Compound & Case & Method & Remark & Result \\
\hline
the aqueous cleavage of the Si-N bond of Si(NH2)2(OH)-NHSiH3 (a cluster model of silicon nitride) by water & 4 further explicit waters, in pure water, associative path & LC-ωPBE-D3(BJ)/SMD//B3LYP-D4 & this method missed its lab check; the change with temperature is unreliable; ωB97M-V's Si-N barriers are far below those from measured etch rates & log10 of the Eyring rate per bond in s⁻¹ (80 °C, in pure water) 3.1; log10 of the Eyring rate per bond in s⁻¹ (160 °C, in pure water) 3.1 \\
reaction of HF$_2$⁻(aq) with the low-k SiOCH model cluster Si(CH$_3$)(OH)$_2$-OSiH$_3$ that cleaves the Si–O bond & no added explicit waters, c(etchant) = 1 mol dm⁻³, via an associative pathway & PBE0-D3(BJ)/SMD//B3LYP-D4 & this method missed its lab check; the change with temperature is unreliable; with so few waters the barrier may be far off & log10 of the Eyring rate per bond in s⁻¹ (80 °C, 1 mol/L of etchant) 5.0 \\
aqueous GeH$_3$-SiH$_3$ + NH$_2$O⁻ reaction (Ge–Si cleavage, SiGe cluster model) & direct reaction in 1 M etchant without forming an adduct, 3 extra explicit solvent waters & LC-ωPBE-D3(BJ)/SMD//B3LYP-D4 & this method missed its lab check; the change with temperature is unreliable; ωB97M-V's barriers for Ge and SiGe are far above those from measured etch rates & log10 of the Eyring rate per bond in s⁻¹ (80 °C, 1 mol/L of etchant) -7.5 \\
the aqueous cleavage of the Si-H bond of Si(SiH3)3-H (a cluster model of silicon) by water & 6 further explicit waters, in pure water, direct path with no adduct & LC-ωPBE-D3(BJ)/SMD//B3LYP-D4 & this method missed its lab check; the change with temperature is unreliable & log10 of the Eyring rate per bond in s⁻¹ (80 °C, in pure water) -9.0; log10 of the Eyring rate per bond in s⁻¹ (160 °C, in pure water) -6.6 \\
Si–N bond cleavage in SiF$_3$-N(CH$_3$)$_2$ (a cluster model of SiCN) by HF in aqueous solution & 3 extra explicit H2O, [etchant] = 1 M, associative pathway & r²SCAN-D4/SMD//B3LYP-D4 & this method missed its lab check; the change with temperature is unreliable; rough, as its top isn't a saddle; ωB97M-V's Si-N barriers are far below those from measured etch rates & log10 of the Eyring rate per bond in s⁻¹ (80 °C, 1 mol/L of etchant) 4.7 \\
aqueous-phase Hf–O bond breaking by HCl in the Hf(OH)$_3$-OTi(OH)$_3$ cluster modelling doped or mixed-composition HfO$_2$ & route starting with metal binding of the new group, in 1 M pre-associated etchant with 3 extra explicit solvent waters & r²SCAN-D4/SMD//B3LYP-D4 & this method missed its lab check; the change with temperature is unreliable; the metal has fewer neighbors than in many solids, so may react far more easily than its film; the metal may hold too few waters; ωB97M-V's barriers on metals are below measured ones; forms with a further bridge, which can be much lower, were left out & log10 of the Eyring rate per bond in s⁻¹ (80 °C, 1 mol/L of preassociated etchant) 3.1 \\
Si–O bond cleavage in Si(OSiH$_3$)(OH)$_2$-OSiH$_3$ (a cluster model of SiO$_2$) by H$_3$PO$_4$ in aqueous solution & no added explicit waters, c(etchant) = 1 mol dm⁻³, via an associative pathway & PBE0-D3(BJ)/SMD//B3LYP-D4 & this method missed its lab check; the change with temperature is unreliable & log10 of the Eyring rate per bond in s⁻¹ (80 °C, 1 mol/L of etchant) 0.1; log10 of the Eyring rate per bond in s⁻¹ (160 °C, 1 mol/L of etchant) 0.5 \\
Si-Si bond-breaking attack of OH⁻(aq) on the SiH(SiH$_3$)$_2$-SiH$_3$ cluster model of silicon & 6 extra explicit H2O, [etchant] = 1 M, associative pathway & ωB97M-V/C-PCM//B3LYP-D4 & this method missed its lab check; the change with temperature is unreliable & log10 of the Eyring rate per bond in s⁻¹ (80 °C, 1 mol/L of etchant) 2.2 \\
aqueous cleavage of the Si-Si bond of SiH2(NH2)-SiH3 (a cluster model of silicon-rich nitride) by water & associative pathway in pure water, 3 extra explicit H2O & r²SCAN-D4/SMD//B3LYP-D4 & this method missed its lab check; the change with temperature is unreliable & log10 of the Eyring rate per bond in s⁻¹ (80 °C, in pure water) 2.7; log10 of the Eyring rate per bond in s⁻¹ (160 °C, in pure water) 3.1 \\
hafnium silicate model compound SiF$_3$-OHf(OH)$_3$ undergoing Si–O cleavage by OH⁻ in aqueous medium & 3 extra explicit H2O, [etchant] = 1 M, associative pathway & r²SCAN-D4/SMD//B3LYP-D4 & this method missed its lab check; the change with temperature is unreliable; the metal has fewer neighbors than in many solids, so may react far more easily than its film; the metal may hold too few waters; forms with a further bridge, which can be much lower, were left out & log10 of the Eyring rate per bond in s⁻¹ (80 °C, 1 mol/L of etchant) 6.4 \\
the aqueous cleavage of the Sn-O bond of Sn(OH)3-OSn(OH)3 (a cluster model of SnO2) by H3PO4 & no further explicit waters, etchant at 1 mol/L, a path on which the metal first binds the new group & LC-ωPBE-D3(BJ)/SMD//B3LYP-D4 & this method missed its lab check; the change with temperature is unreliable; the metal has fewer neighbors than in many solids, so may react far more easily than its film; the metal may hold too few waters; ωB97M-V's barriers on metals are below measured ones; forms with a further bridge, which can be much lower, were left out & log10 of the Eyring rate per bond in s⁻¹ (80 °C, 1 mol/L of etchant) 5.7; log10 of the Eyring rate per bond in s⁻¹ (160 °C, 1 mol/L of etchant) 7.0 \\
Si–O bond cleavage in Si(OSiH$_3$)F$_2$-OSiH$_3$ (a cluster model of SiO$_2$) by H$_3$PO$_4$ in aqueous solution & no added explicit waters, c(etchant) = 1 mol dm⁻³, via an associative pathway & PBE0-D3(BJ)/SMD//B3LYP-D4 & this method missed its lab check; the change with temperature is unreliable & log10 of the Eyring rate per bond in s⁻¹ (80 °C, 1 mol/L of etchant) 2.5; log10 of the Eyring rate per bond in s⁻¹ (160 °C, 1 mol/L of etchant) 2.6 \\
aqueous oxidation of the Si-Ge bond of Si(OH)-Ge at a corner of a ten-atom cage cut from silicon and capped with H, as on a (111) face, with Si elsewhere (a cluster model of SiGe) by peracetic acid & 1 M etchant, +3 explicit H2O, multi-step oxidation & LC-ωPBE-D3(BJ)/SMD//B3LYP-D4 & this method missed its lab check; the change with temperature is unreliable; ωB97M-V's barriers for Ge and SiGe are far above those from measured etch rates & log10 of the Eyring rate per bond in s⁻¹ (80 °C, 1 mol/L of etchant) -4.9 \\
breaking of the Ge–O bond of cluster Ge(GeH$_3$)(OH)$_2$–OGeH$_3$ (model of the native oxide on germanium) by HCl in water & 1 M pre-complexed etchant, +3 explicit H2O, associative route & LC-ωPBE-D3(BJ)/SMD//B3LYP-D4 & this method missed its lab check; the change with temperature is unreliable & log10 of the Eyring rate per bond in s⁻¹ (80 °C, 1 mol/L of preassociated etchant) 8.4 \\
HF$_2$⁻-mediated Si–N bond breaking in the SiF$_3$-N(SiH$_3$)$_2$ cluster model of silicon nitride in water & no added explicit waters, c(etchant) = 1 mol dm⁻³, via an associative pathway & LC-ωPBE-D3(BJ)/SMD//B3LYP-D4 & this method missed its lab check; the change with temperature is unreliable; with so few waters the barrier may be far off; ωB97M-V's Si-N barriers are far below those from measured etch rates & log10 of the Eyring rate per bond in s⁻¹ (80 °C, 1 mol/L of etchant) 5.5 \\
Si–O bond breaking by H$_2$F$_3$⁻(aq) in the Si(OH)$_3$-OB(OH)$_2$ cluster model of borosilicate glass & 3 extra explicit H2O, [etchant] = 1 M, associative pathway & LC-ωPBE-D3(BJ)/SMD//B3LYP-D4 & this method missed its lab check; the change with temperature is unreliable & log10 of the Eyring rate per bond in s⁻¹ (80 °C, 1 mol/L of etchant) 4.7 \\
oxidation of the Ge–Ge bond in the germanium cluster model Ge(GeH$_3$)(OH)F–GeH$_3$ by peracetic acid in aqueous solution & 1 M etchant, +3 explicit H2O, multi-step oxidation & LC-ωPBE-D3(BJ)/SMD//B3LYP-D4 & this method missed its lab check; the change with temperature is unreliable; B3LYP-D4 and ωB97M-V disagree, so the saddle may be misplaced; ωB97M-V's barriers for Ge and SiGe are far above those from measured etch rates & log10 of the Eyring rate per bond in s⁻¹ (80 °C, 1 mol/L of etchant) -7.6 \\
reaction of NH$_2$O⁻(aq) with the low-k SiOCH model cluster Si(OSiH$_3$)(OH)$_2$-CH$_3$ that cleaves the Si–C bond & 3 extra explicit H2O, [etchant] = 1 M, associative pathway & r²SCAN-D4/SMD//B3LYP-D4 & this method missed its lab check; the change with temperature is unreliable; B3LYP-D4 and ωB97M-V disagree, so the saddle may be misplaced & log10 of the Eyring rate per bond in s⁻¹ (80 °C, 1 mol/L of etchant) -9.2 \\
aqueous cleavage of the Si-N bond of Si(OPO(OH)2)(OH)2-NHSiH3 (a cluster model of nitride in phosphoric acid) by HO2⁻ (keeping its O-O bond) & 3 extra explicit H2O, [etchant] = 1 M, associative pathway & r²SCAN-D4/SMD//B3LYP-D4 & this method missed its lab check; the change with temperature is unreliable; ωB97M-V's Si-N barriers are far below those from measured etch rates & log10 of the Eyring rate per bond in s⁻¹ (80 °C, 1 mol/L of etchant) 5.9 \\
the aqueous cleavage of the Hf-O bond of Hf(OH)3-OTi(OH)3 (a cluster model of doped or mixed HfO2) by H3PO4 & 3 further explicit waters, etchant at 1 mol/L, a path on which the metal first binds the new group & ωB97M-V/C-PCM//B3LYP-D4 & this method missed its lab check; the change with temperature is unreliable; the metal has fewer neighbors than in many solids, so may react far more easily than its film; the metal may hold too few waters; ωB97M-V's barriers on metals are below measured ones; forms with a further bridge, which can be much lower, were left out & log10 of the Eyring rate per bond in s⁻¹ (80 °C, 1 mol/L of etchant) -1.1; log10 of the Eyring rate per bond in s⁻¹ (160 °C, 1 mol/L of etchant) 1.1 \\
the aqueous oxidation of the Ge-Ge bond of Ge(GeH3)2(OH)-GeH3 (a cluster model of germanium) by H2O2 with HF & 3 further explicit waters, etchant at 1 mol/L, its parts already together, multistep oxidation & LC-ωPBE-D3(BJ)/SMD//B3LYP-D4 & this method missed its lab check; the change with temperature is unreliable; ωB97M-V's barriers for Ge and SiGe are far above those from measured etch rates & log10 of the Eyring rate per bond in s⁻¹ (80 °C, 1 mol/L of preassociated etchant) -11.6 \\
Si–Ge bond oxidation in Si(OH)$_3$-GeH$_3$ (SiGe model cluster) by aqueous ClO⁻ & concerted oxidation with 3 additional explicit waters, etchant concentration 1 mol L⁻¹ & r²SCAN-D4/SMD//B3LYP-D4 & this method missed its lab check; the change with temperature is unreliable; only the oxidant's O transfer was searched, and its Cl transfer may be much faster; ωB97M-V's barriers for Ge and SiGe are far above those from measured etch rates & log10 of the Eyring rate per bond in s⁻¹ (80 °C, 1 mol/L of etchant) 6.2 \\
the aqueous cleavage of the Si-O bond of Si(NH2)(OH)2-OSiH3 (a cluster model of silicon oxynitride) by HF2⁻ with NH4⁺ & 3 further explicit waters, etchant at 1 mol/L, its parts already together, associative path & PBE0-D3(BJ)/SMD//B3LYP-D4 & this method missed its lab check; the change with temperature is unreliable; probably overstates the barrier, as another protonated group would leave first; a lower path may exist & log10 of the Eyring rate per bond in s⁻¹ (80 °C, 1 mol/L of preassociated etchant) 3.5 \\
aqueous cleavage of the Si-Si bond of SiH(OSiH3)2-SiH3 (a cluster model of silicon's native oxide) by water (helped by H3PO4) & 3 extra explicit H2O, [etchant] = 1 M, associative pathway & r²SCAN-D4/SMD//B3LYP-D4 & this method missed its lab check; the change with temperature is unreliable & log10 of the Eyring rate per bond in s⁻¹ (80 °C, 1 mol/L of etchant) -4.4; log10 of the Eyring rate per bond in s⁻¹ (160 °C, 1 mol/L of etchant) -3.2 \\
aqueous cleavage of the Hf-O bond of Hf(OH)3-OTi(OH)3 (a cluster model of doped or mixed HfO2) by acid hydrolysis with H3O⁺ & 3 extra explicit H2O, [etchant] = 1 M, hydrolysis pathway & ωB97M-V/C-PCM//B3LYP-D4 & this method missed its lab check; the change with temperature is unreliable; the metal has fewer neighbors than in many solids, so may react far more easily than its film; the metal may hold too few waters; ωB97M-V's barriers on metals are below measured ones; forms with a further bridge, which can be much lower, were left out & log10 of the Eyring rate per bond in s⁻¹ (80 °C, 1 mol/L of etchant) 2.5; log10 of the Eyring rate per bond in s⁻¹ (160 °C, 1 mol/L of etchant) 4.2 \\
the aqueous cleavage of the Si-N bond of Si(OH)3-NH2 (a cluster model of silicon nitride) by HF & 2 further explicit waters, etchant at 1 mol/L, associative path & PBE0-D3(BJ)/SMD//B3LYP-D4 & this method missed its lab check; the change with temperature is unreliable; ωB97M-V's Si-N barriers are far below those from measured etch rates & log10 of the Eyring rate per bond in s⁻¹ (80 °C, 1 mol/L of etchant) 8.6 \\
Si-O bond-breaking step in the wet etch of Si(CH$_3$)$_2$(OH)-OSi(OH)$_3$ (cluster model of an organosilicate low-k dielectric) by aqueous HF$_2$⁻ with NH$_4$⁺ & 1 M pre-complexed etchant, +3 explicit H2O, associative route & r²SCAN-D4/SMD//B3LYP-D4 & this method missed its lab check; the change with temperature is unreliable & log10 of the Eyring rate per bond in s⁻¹ (80 °C, 1 mol/L of preassociated etchant) 1.8 \\
the aqueous cleavage of the Si-O bond of Si(CH3)2(OH)-OSi(OH)3 (a cluster model of a low-k organosilicate) by H3PO4 with H3O⁺ & 3 further explicit waters, etchant at 1 mol/L, its parts already together, associative path & ωB97M-V/C-PCM//B3LYP-D4 & this method missed its lab check; the change with temperature is unreliable & log10 of the Eyring rate per bond in s⁻¹ (80 °C, 1 mol/L of preassociated etchant) -4.1; log10 of the Eyring rate per bond in s⁻¹ (160 °C, 1 mol/L of preassociated etchant) -2.9 \\
Si-Si bond oxidation of SiH$_3$-SiH$_3$ (silicon cluster model) by Cl$_2$ in aqueous solution & concerted oxidation with 3 additional explicit waters, etchant concentration 1 mol L⁻¹ & PBE0-D3(BJ)/SMD//B3LYP-D4 & this method missed its lab check; the change with temperature is unreliable & log10 of the Eyring rate per bond in s⁻¹ (80 °C, 1 mol/L of etchant) -0.8 \\
Ta–O bond cleavage in TaO(OH)$_2$-OTaO(OH)$_2$ (a cluster model of Ta$_2$O$_5$) by H$_3$PO$_4$ in aqueous solution & 4 extra explicit H2O, [etchant] = 1 M, incoming ligand coordinates to the metal first & r²SCAN-D4/SMD//B3LYP-D4 & this method missed its lab check; the change with temperature is unreliable; the metal has fewer neighbors than in many solids, so may react far more easily than its film; the metal may hold too few waters; ωB97M-V's barriers on metals are below measured ones; forms with a further bridge, which can be much lower, were left out & log10 of the Eyring rate per bond in s⁻¹ (80 °C, 1 mol/L of etchant) 3.5; log10 of the Eyring rate per bond in s⁻¹ (160 °C, 1 mol/L of etchant) 5.1 \\
the aqueous cleavage of the Hf-O bond of Hf(OH)3-OY(OH)2(H2O) (a cluster model of doped or mixed HfO2) by H3PO4 & 3 further explicit waters, etchant at 1 mol/L, a path on which the metal first binds the new group & ωB97M-V/C-PCM//B3LYP-D4 & this method missed its lab check; the change with temperature is unreliable; the metal has fewer neighbors than in many solids, so may react far more easily than its film; the metal may hold too few waters; ωB97M-V's barriers on metals are below measured ones; forms with a further bridge, which can be much lower, were left out & log10 of the Eyring rate per bond in s⁻¹ (80 °C, 1 mol/L of etchant) 4.1; log10 of the Eyring rate per bond in s⁻¹ (160 °C, 1 mol/L of etchant) 5.6 \\
the aqueous cleavage of the Si-C bond of Si(OH)3-CH3 (a cluster model of a low-k organosilicate) by acid hydrolysis with H3O⁺ & 1 further explicit water, etchant at 1 mol/L, dissociative path & LC-ωPBE-D3(BJ)/SMD//B3LYP-D4 & this method missed its lab check; the change with temperature is unreliable; with so few waters the barrier may be far off & log10 of the Eyring rate per bond in s⁻¹ (80 °C, 1 mol/L of etchant) -12.1; log10 of the Eyring rate per bond in s⁻¹ (160 °C, 1 mol/L of etchant) -8.8 \\